Computed values

HSE06 hybrid DFT predicts that an interstitial C atom (C(i)) in β-Ga2O3 (spin state with total moment 1 μB for defect charge +3 and 0 μB for defect charge +2, metastable form of the defect at charge +3) (remark: one charge is never the lowest (negative U)) has a ΔQ (+3/+2) of 5.86 amu^½ Å and a maximum atomic displacement between charge states +3 and +2 of 0.79 Å.

HSE06 hybrid DFT predicts that an O vacancy near the interface of Al2O3 on Al0.25Ga0.75N(0001) (2.9 Å into the amorphous Al2O3 from interface 2, the N face, (000-1), of Al0.25Ga0.75N against Al2O3, at a site bonded to 3 Al) (remark: one site in one model; a metastable level; includes a wider rearrangement of the stack; a lower structure may be missing; this method missed its lab check; includes rebonding) has a ΔQ (+2/+1) of 17.0 amu^½ Å.